Formula	Case	Functional	Remark	Initial-state O 1s binding-energy shift (relative to its element's mean in the defect-free film) [eV]	Initial-state O 1s binding-energy shift (relative to the same atom without the defect) [eV]
non-crystalline InGaZnO4	O atom (of a hydroxyl; neighbours Ga at 1.95 Å (which has 4 O), Ga at 1.95 Å (5 O); H at 0.976 Å; 0.98 Å from the defect) at interstitial H (charge -1; as a hydroxyl; nearest metals Ga at 2.4 Å, Ga at 2.5 Å, Zn at 2.8 Å, Ga at 2.9 Å and Ga at 3.1 Å)	r2SCAN meta-GGA	not checked against measurements; a learned potential made the glass; metals trap two of the electrons, and in HSE06 such forms are almost never as stable as charge +1; without the cell's charged background, about 0.2 eV higher per unit of positive charge; with the core hole its sign may differ	1.37	1.65
amorphous InGaO_x (In/Ga = 1/5)	O atom (bonded to 3 Ga; 3.50 Å from the defect) at an O vacancy holding two H (charge +2; as one H on metal and a hydroxyl; the missing O was bonded to 1 In and 3 Ga; nearest metals Ga at 1.9 Å, Ga at 2.2 Å, Ga at 2.3 Å, In at 2.5 Å and Ga at 3.6 Å)	r2SCAN meta-GGA	not checked against measurements; a learned potential made the glass; without the cell's charged background, about 0.2 eV higher per unit of positive charge; with the core hole its sign may differ	-0.55	0.15
amorphous In-Ga-Zn oxide (In:Ga:Zn = 3:1:1)	O atom (bonded to 2 In and 2 Zn; 3.17 Å from the defect) at an O vacancy (charge 0; the missing O was bonded to 4 In; nearest metals In at 1.9 Å, In at 2.0 Å, In at 2.6 Å, In at 2.6 Å and In at 3.6 Å)	r2SCAN meta-GGA	not checked against measurements; a learned potential made the glass; with the core hole its sign may differ	-0.02	-0.01
amorphous mixed oxide of indium, gallium and zinc in the atomic proportions 2:1:2	O atom (bonded to 1 In and 3 Zn; 3.42 Å from the defect) at interstitial H (charge -1; as H on metal; nearest metals In at 1.9 Å, In at 2.0 Å, Zn at 3.1 Å, Zn at 3.3 Å and Zn at 3.5 Å)	r2SCAN meta-GGA	not checked against measurements; a learned potential made the glass; usually not the lowest form at this charge; includes a lasting rearrangement of the glass; without the cell's charged background, about 0.2 eV higher per unit of positive charge; with the core hole its sign may differ	-0.06	0.12
amorphous mixed oxide of indium, gallium and zinc in the atomic proportions 1:2:1	O atom (bonded to 1 In, 1 Ga and 1 Zn; 2.81 Å from the defect) at an O vacancy holding one H (charge +1; as H on metal; the missing O was bonded to 3 Ga; nearest metals Ga at 1.9 Å, Ga at 2.3 Å, Ga at 2.3 Å, Zn at 2.5 Å and Ga at 3.4 Å)	r2SCAN meta-GGA	not checked against measurements; a learned potential made the glass; without the cell's charged background, about 0.2 eV higher per unit of positive charge; with the core hole its sign may differ	-0.75	-0.04
amorphous mixed oxide of indium, gallium and zinc in the atomic proportions 4:2:3	O atom (bonded to 4 In; 3.86 Å from the defect) at an O vacancy (charge +2; the missing O was bonded to 2 In and 1 Zn; nearest metals Zn at 2.0 Å, In at 2.4 Å, In at 2.6 Å, In at 3.1 Å and Zn at 3.1 Å)	r2SCAN meta-GGA	not checked against measurements; a learned potential made the glass; without the cell's charged background, about 0.2 eV higher per unit of positive charge; with the core hole its sign may differ	0.46	0.27
amorphous mixed oxide of indium, gallium and zinc in the atomic proportions 2:1:1	O atom (bonded to 2 In and 1 Ga; 3.51 Å from the defect) at an O vacancy (charge +2; the missing O was bonded to 4 In; nearest metals In at 2.1 Å, In at 2.5 Å, In at 2.6 Å, In at 2.7 Å and Zn at 3.6 Å)	r2SCAN meta-GGA	not checked against measurements; a learned potential made the glass; without the cell's charged background, about 0.2 eV higher per unit of positive charge; with the core hole its sign may differ	-0.07	0.23
amorphous In-Ga-Zn oxide (In:Ga:Zn = 5:1:3)	O atom (bonded to 3 In; 3.81 Å from the defect) at an O vacancy holding two H (charge 0; as two H on metals; the missing O was bonded to 3 In and 1 Zn; nearest metals In at 1.9 Å, In at 2.5 Å, In at 2.5 Å, Zn at 2.6 Å and In at 3.6 Å)	r2SCAN meta-GGA	not checked against measurements; a learned potential made the glass; with the core hole its sign may differ	-0.63	-0.11
amorphous mixed oxide of indium, gallium and zinc in the atomic proportions 4:1:1	O atom (bonded to 1 In, 1 Ga and 2 Zn; 3.80 Å from the defect) at an O vacancy holding one H (charge +1; as H on metal; the missing O was bonded to 2 In, 1 Ga and 1 Zn; nearest metals In at 2.1 Å, Ga at 2.1 Å, In at 2.2 Å, Zn at 2.4 Å and Zn at 3.4 Å)	r2SCAN meta-GGA	not checked against measurements; a learned potential made the glass; without the cell's charged background, about 0.2 eV higher per unit of positive charge; with the core hole its sign may differ	-0.05	0.07
amorphous mixed oxide of indium, gallium and zinc in the atomic proportions 1:3:2	O atom (bonded to 1 Ga and 3 Zn; 2.79 Å from the defect) at interstitial H (charge -1; as H on metal; nearest metals Ga at 1.6 Å, Ga at 2.4 Å, Zn at 2.4 Å, Ga at 2.8 Å and Zn at 2.9 Å)	r2SCAN meta-GGA	not checked against measurements; a learned potential made the glass; usually not the lowest form at this charge; includes a lasting rearrangement of the glass; without the cell's charged background, about 0.2 eV higher per unit of positive charge; with the core hole its sign may differ	-0.18	0.30
amorphous InZnO_x (In/Zn = 1/3)	O atom (bonded to 4 Zn; 2.89 Å from the defect) at an O vacancy holding one H (charge +1; as H on metal; the missing O was bonded to 1 In and 3 Zn; nearest metals In at 1.9 Å, Zn at 2.0 Å, Zn at 2.0 Å, Zn at 2.3 Å and Zn at 3.4 Å)	r2SCAN meta-GGA	not checked against measurements; a learned potential made the glass; includes a lasting rearrangement of the glass; without the cell's charged background, about 0.2 eV higher per unit of positive charge; with the core hole its sign may differ	0.29	0.30
amorphous mixed oxide of indium, gallium and zinc in the atomic proportions 3:1:2	O atom (bonded to 2 In and 1 Ga; 2.43 Å from the defect) at an O vacancy holding one H (charge -1; as H on metal; the missing O was bonded to 2 In, 1 Ga and 1 Zn; nearest metals Zn at 1.9 Å, Ga at 2.0 Å, In at 2.1 Å, In at 2.4 Å and Ga at 3.4 Å)	r2SCAN meta-GGA	not checked against measurements; a learned potential made the glass; it may ionize in a larger cell; metals trap two of the electrons, and in HSE06 such forms are almost never as stable as charge +1; without the cell's charged background, about 0.2 eV higher per unit of positive charge; with the core hole its sign may differ	0.43	0.13
amorphous InGaO_x (In/Ga = 3/1)	O atom (bonded to 3 In; 3.41 Å from the defect) at an O vacancy (charge +2; the missing O was bonded to 3 In and 1 Ga; nearest metals Ga at 1.9 Å, In at 2.3 Å, In at 2.5 Å, In at 2.5 Å and In at 3.4 Å)	r2SCAN meta-GGA	not checked against measurements; a learned potential made the glass; includes a lasting rearrangement of the glass; without the cell's charged background, about 0.2 eV higher per unit of positive charge; with the core hole its sign may differ	-0.01	0.34
non-crystalline In2O3	O atom (bonded to 4 In; 2.99 Å from the defect) at interstitial H (charge +1; as a hydroxyl; nearest metals In at 2.6 Å, In at 2.6 Å, In at 2.9 Å, In at 3.0 Å and In at 3.2 Å)	r2SCAN meta-GGA	not checked against measurements; a learned potential made the glass; without the cell's charged background, about 0.2 eV higher per unit of positive charge; with the core hole its sign may differ	0.10	0.06
amorphous mixed oxide of indium, gallium and zinc in the atomic proportions 2:1:3	O atom (bonded to 2 In and 2 Zn; 3.20 Å from the defect) at an O vacancy holding one H (charge -1; as H on metal; the missing O was bonded to 1 In and 2 Zn; nearest metals Zn at 1.9 Å, Zn at 2.2 Å, In at 2.4 Å, In at 2.8 Å and Zn at 3.1 Å)	r2SCAN meta-GGA	not checked against measurements; a learned potential made the glass; it may ionize in a larger cell; metals trap two of the electrons, and in HSE06 such forms are almost never as stable as charge +1; without the cell's charged background, about 0.2 eV higher per unit of positive charge; with the core hole its sign may differ	-0.22	-0.81
amorphous Ga-Zn oxide (Ga:Zn = 2:1)	O atom (bonded to 2 Ga and 1 Zn; 3.40 Å from the defect) at an O vacancy holding two H (charge 0; as two H on metals; the missing O was bonded to 3 Ga; nearest metals Ga at 1.9 Å, Ga at 2.0 Å, Ga at 2.4 Å, Ga at 3.3 Å and Ga at 3.4 Å)	r2SCAN meta-GGA	not checked against measurements; a learned potential made the glass; with the core hole its sign may differ	0.23	-0.03
amorphous Ga2O3	O atom (neighbours Ga at 1.82 Å (which has 4 O), Ga at 1.84 Å (4 O), Ga at 2.04 Å (4 O); 2.53 Å from the defect) at an O vacancy holding two H (charge 0; as two H on metals; the missing O was bonded to 3 Ga; nearest metals Ga at 1.8 Å, Ga at 1.8 Å, Ga at 2.5 Å, Ga at 3.1 Å and Ga at 3.5 Å)	r2SCAN meta-GGA	not checked against measurements; a learned potential made the glass; with the core hole its sign may differ	-0.64	-0.76
amorphous mixed oxide of indium, gallium and zinc in the atomic proportions 1:1:4	O atom (bonded to 1 Ga and 3 Zn; 3.12 Å from the defect) at an O vacancy holding one H (charge +1; as H on metal; the missing O was bonded to 1 Ga and 3 Zn; nearest metals Ga at 1.7 Å, Zn at 1.9 Å, Zn at 2.5 Å, Zn at 2.6 Å and Zn at 3.2 Å)	r2SCAN meta-GGA	not checked against measurements; a learned potential made the glass; includes a lasting rearrangement of the glass; without the cell's charged background, about 0.2 eV higher per unit of positive charge; with the core hole its sign may differ	0.03	-0.17
amorphous GaZnO_x (Ga/Zn = 1/2)	O atom (bonded to 4 Zn; 3.37 Å from the defect) at an O vacancy holding one H (charge -1; as H on metal; the missing O was bonded to 4 Zn; nearest metals Zn at 1.6 Å, Zn at 1.8 Å, Zn at 1.9 Å, Zn at 2.1 Å and Zn at 2.9 Å)	r2SCAN meta-GGA	not checked against measurements; a learned potential made the glass; it may ionize in a larger cell; metals trap two of the electrons, and in HSE06 such forms are almost never as stable as charge +1; without the cell's charged background, about 0.2 eV higher per unit of positive charge; with the core hole its sign may differ	-0.17	0.02
amorphous mixed oxide of indium, gallium and zinc in the atomic proportions 1:1:2	O atom (bonded to 1 In, 1 Ga and 2 Zn; 3.37 Å from the defect) at an O vacancy holding two H (charge +2; as one H on metal and a hydroxyl; the missing O was bonded to 2 In and 2 Zn; nearest metals In at 2.0 Å, Zn at 2.5 Å, In at 2.8 Å, Zn at 3.1 Å and Zn at 3.5 Å)	r2SCAN meta-GGA	not checked against measurements; a learned potential made the glass; without the cell's charged background, about 0.2 eV higher per unit of positive charge; with the core hole its sign may differ	0.03	-0.14
amorphous mixed oxide of indium, gallium and zinc in the atomic proportions 1:4:1	O atom (of a hydroxyl; neighbours Ga at 2.01 Å (which has 5 O), Ga at 2.11 Å (6 O), In at 2.25 Å (5 O); H at 0.991 Å; 0.99 Å from the defect) at an O vacancy holding two H (charge +2; as one H on metal and a hydroxyl; the missing O was bonded to 3 Ga; nearest metals Ga at 1.8 Å, Ga at 2.4 Å, Ga at 2.8 Å, Ga at 2.9 Å and Ga at 3.1 Å)	r2SCAN meta-GGA	not checked against measurements; a learned potential made the glass; without the cell's charged background, about 0.2 eV higher per unit of positive charge; with the core hole its sign may differ	0.98	1.34